Within MS-B86bl, Mn2Pd4SiGe [Amm2] (spins alternating (010) planes) (remark: doubtful: it includes the strain energy of another functional's geometry) is found to have an energy relative to the FM-initialized state of 10.67 meV per Mn atom.